When Co<sub>2</sub>P (space group Pnma) is calculated with rev-vdW-DF2 (remark: not checked against measurements; a lower electronic state may exist), the harmonic enthalpy of formation at 298 K (from solid Co and black phosphorus) is -0.521 eV/atom.
When V<sub>5</sub>P<sub>3</sub> (space group P6<sub>3</sub>/mcm) is calculated with optB88-vdW//rev-vdW-DF2 (remark: not checked against measurements), the harmonic enthalpy of formation at 298 K (from solid V and black phosphorus) is -0.738 eV/atom.
When L10 PdZn (space group P4/mmm) is calculated with optB88-vdW//rev-vdW-DF2 (remark: not checked against measurements; counts from a falsely ferromagnetic state of an element), the harmonic enthalpy of formation at 298 K is -0.559 eV/atom.
We ran r2SCAN+rVV10//rev-vdW-DF2 on epsilon-TiH2 (space group I4/mmm) (remark: not checked against measurements) and found that its harmonic enthalpy of formation at 298 K (from solid Ti and H2 gas at 1 bar) is -0.539 eV/atom.
When Co<sub>3</sub>Si (space group P6<sub>3</sub>/mmc) is calculated with RPBE//rev-vdW-DF2, the harmonic enthalpy of formation at 298 K is -0.222 eV/atom.
When Ta<sub>3</sub>Br<sub>7</sub> (space group Cmce) is calculated with r2SCAN+rVV10//rev-vdW-DF2 (remark: not checked against measurements), the harmonic enthalpy of formation at 298 K (from solid Ta and Br2 gas at 1 bar) is -1.223 eV/atom.
We ran rev-vdW-DF2 on tetragonal Mo<sub>2</sub>B (space group I4/mcm) (remark: not checked against measurements) and found that its harmonic enthalpy of formation at 298 K is -0.331 eV/atom.
When anosovite-type Ta<sub>3</sub>N<sub>5</sub> is calculated with r2SCAN+rVV10//rev-vdW-DF2 (remark: not checked against measurements), the harmonic enthalpy of formation at 298 K (from solid Ta and N2 gas at 1 bar) is -1.308 eV/atom.
When Sc<sub>5</sub>Cl<sub>8</sub> (space group C2/m) is calculated with RPBE//rev-vdW-DF2 (remark: not checked against measurements; has imaginary modes; open d shells are described poorly without a U), the harmonic enthalpy of formation at 298 K (from solid Sc and Cl2 gas at 1 bar) is -1.695 eV/atom.
We ran rev-vdW-DF2 on B2 ZrZn (remark: not checked against measurements) and found that its harmonic enthalpy of formation at 298 K is -0.299 eV/atom.
When MoCl<sub>4</sub> (space group P-31m) is calculated with r2SCAN+rVV10//rev-vdW-DF2 (remark: not checked against measurements; has imaginary modes; open d shells are described poorly without a U), the harmonic enthalpy of formation at 298 K (from solid Mo and Cl2 gas at 1 bar) is -1.093 eV/atom.
We ran r2SCAN+rVV10//rev-vdW-DF2 on Hf5Al3 (space group P63/mcm) (remark: has imaginary modes) and found that its harmonic enthalpy of formation at 298 K is -0.338 eV/atom.
When ZrCl (space group R-3m) is calculated with RPBE//rev-vdW-DF2 (remark: not checked against measurements; its phonons are doubtful), the harmonic enthalpy of formation at 298 K (from solid Zr and Cl2 gas at 1 bar) is -1.211 eV/atom.
When Zr<sub>7</sub>P<sub>4</sub> (space group C2/m) is calculated with rev-vdW-DF2 (remark: not checked against measurements), the harmonic enthalpy of formation at 298 K (from solid Zr and black phosphorus) is -1.223 eV/atom.
When Nb<sub>2</sub>B<sub>3</sub> (space group Cmcm) is calculated with rev-vdW-DF2 (remark: not checked against measurements), the harmonic enthalpy of formation at 298 K is -0.792 eV/atom.
We ran optB88-vdW//rev-vdW-DF2 on Sc<sub>7</sub>Cl<sub>12</sub> (space group R-3) (remark: not checked against measurements; has imaginary modes; its phonons are doubtful; open d shells are described poorly without a U) and found that its harmonic enthalpy of formation at 298 K (from solid Sc and Cl2 gas at 1 bar) is -2.041 eV/atom.